Computed values

- InGa4P2As3 (Imm2): OFR2 volume 22.5 A^3/atom
- lithium gold antimonide (Li₄Au₃Sb) (I4/mmm, no. 139): hybrid DFT (HSE06) volume 16.0 A^3/atom
- La2NAs (P4/mmm): r²SCAN-L volume 24.5 A^3/atom
- intermetallic TiCo₂Al₂ (R3m, no. 160), -3% uniaxial strain along [0001]: PET-OMat-S (machine-learned potential) volume 13.3 A^3/atom